Calculated properties

RPBE//r2SCAN+rVV10 gives the etch step (*N)2(*NH)SiF + CHF3(g) → (*N)2SiF2 + *NH(CHF2) (CHF3 breaking the Si-N back bond (to *NH)) on β-Si<sub>3</sub>N<sub>4</sub>(0001) with a NH<sub>2</sub> coverage of 6.0 nm⁻² and a NH coverage of 6.0 nm⁻² (1.50 nm² slab cell) (remark: not checked against measurements) an adsorption energy before reaction (negative if bound) of 0.15 eV and a reaction energy with the separated reactants as the zero of energy of 4.03 eV.

optB88-vdW//rev-vdW-DF2 gives the H-transfer step from adsorbed CH<sub>3</sub>NH<sub>2</sub> to the Ru(10-11) surface, CH<sub>3</sub>NH<sub>2</sub>* → CH<sub>3</sub>NH* + H* (remark: not checked against measurements) a surface reaction energy ΔE, each adsorbate in its own cell of -0.40 eV.

DFT-r2SCAN predicts that near-interfacial V_O in an amorphous HfO<sub>2</sub>/InGa<sub>3</sub>Zn<sub>2</sub>O<sub>8</sub> bilayer, both layers amorphous (a-HfO<sub>2</sub> side of interface 1, d = 1.0 Å) (remark: one site in one model; one charge is only metastable; the same calculation in HSE06 missed its lab check) has a defect level (+1/0) above E<sub>V</sub> of a-InGa<sub>3</sub>Zn<sub>2</sub>O<sub>8</sub> of 3.08 eV.

PBE0-D3(BJ) predicts that gaseous GaMe(NMe2)2 has a dipole moment of the molecule, μ of 0.22 D, an orbital energy of the HOMO of -5.65 eV, a theoretical E<sub>gap</sub> (HOMO-LUMO) of 5.35 eV, a zero-point vibrational correction of 524.5 kJ/mol, a S° at T = 298 K of 471 J/(mol K) and a strongest infrared absorption peak, harmonic wavenumber of 2963 cm⁻¹.

r2SCAN+rVV10 gives the reaction Sc(OCH3)3* → Sc vacancy + Sc(OCH3)3(g) at a top Sc atom (originally bonded to 5 F) on (100) ScF<sub>3</sub> at the fivefold site (1.62 nm² slab cell) (remark: not checked against measurements; a state may be metastable; the vacancy's form may be peculiar to r2SCAN+rVV10) an E<sub>des</sub> of the etch product of 5.40 eV.

DFT-HSE06 gives wurtzite ZnO containing 4.17 at.% calcium relative to total cations (fully relaxed, single Zn<sub>46</sub>Ca<sub>2</sub>O<sub>48</sub> SQS, single domain) (remark: not checked against measurements) a piezoelectric modulus e<sub>33</sub> of 1.22 C/m², a piezoelectric modulus e<sub>31</sub> of -0.57 C/m², a piezoelectric modulus e<sub>15</sub> of -0.43 C/m² and a clamped-film piezoelectric coefficient e<sub>31</sub>,f of -1.19 C/m².

r2SCAN+rVV10//rev-vdW-DF2 gives Ni(111) with adsorbed CCO (remark: the same calculation in rev-vdW-DF2 missed its lab check) an energy of formation from CH<sub>4</sub>(g), H<sub>2</sub>O(g) and H<sub>2</sub>(g) of 3.40 eV.

DFT-PBEsol predicts that wurtzite BeO containing 41.7 at.% magnesium relative to total cations (fully relaxed, single Be<sub>28</sub>Mg<sub>20</sub>O<sub>48</sub> SQS, single domain) (remark: not checked against measurements) has a piezoelectric modulus e<sub>33</sub> of 1.97 C/m², a piezoelectric modulus e<sub>31</sub> of -0.50 C/m², a piezoelectric modulus e<sub>15</sub> of -0.22 C/m² and a clamped-film piezoelectric coefficient e<sub>31</sub>,f of -1.55 C/m².

optB88-vdW on rev-vdW-DF2 geometries gives an ordered monolayer of the phosphonic acid C2H7O3P (R-PO(OH)2 → RPO3H* + H*, R = ethyl, H* on a surface anion) on pristine (001) facet of monoclinic-phase WO<sub>3</sub> (1.84 molecules/nm², 1 per cell) (remark: this kind of calculation missed its lab check; such changes were mostly too negative; protons moved, so the layer isn't quite the equation's product) a vacuum level shift ΔE<sub>vac</sub> on coating, excluding band bending of -1.17 eV.

PBEsol on HSE06 geometries gives the N<sub>O</sub>-F<sub>O</sub> associate in monoclinic hafnium oxide (charge +1, spin 1/2, on the O site with 3 Hf at a mean 2.08 Å and the O site with 3 Hf at a mean 2.08 Å, about C1 symmetry, nucleus: Hf with 6 O at 2.03 to 2.24 Å and 1 N at 2.18 Å, 2.18 Å from the atom with the most spin) (remark: this charge is never the stable one) a spin-up minus spin-down electron count in the atom's Voronoi cell of -0.006 electrons.

ωB97M-V//r2SCAN+rVV10 predicts that the reaction [C5H7O2]* + Mo(NtBu)2(NMe2)2 → NMe2* + [C5H7O2]Mo(NtBu)2(NMe2) (Mo(NtBu)2(NMe2)2 = bis(tert-butylimido)bis(dimethylamido)molybdenum) at a full inhibitor layer of acetylacetone (enol) (bound by Hacac + OH* → C5H7O2* + H2O; 3.6 per nm²) on amorphous Al<sub>2</sub>O<sub>3</sub> surface bearing 7.2 OH groups per nm² (in-plane cell area 1.11 nm²) (remark: not checked against measurements; a lower path may exist; from a constrained structure, not a true saddle; one patch of a glass that a learned potential made; the slab has a lower form) has an apparent activation energy relative to the separated reactants of 4.98 eV.

r2SCAN-D4/SMD//B3LYP-D4 gives the reaction of aqueous HF<sub>2</sub>⁻ with Si(SiH<sub>3</sub>)<sub>3</sub>-Cl (a cluster model of Si after halogen etching) that breaks the Si-Cl bond (3 more waters included explicitly, 1 mol dm⁻³ etchant, proceeds directly with no adduct) (remark: this method missed its lab check) a complexation free energy at 25 °C (reactant complex minus separated reactants) of 22.4 kJ/mol and a relative Gibbs energy of the post-reaction complex (25 °C, separated reactants as zero) of -21.2 kJ/mol.